Crystal, Symmetry, Method, V/N [Å3/atom]
LaCu₃Mn₄O₁₂, Im3̄, DFT-r2SCAN, 9.7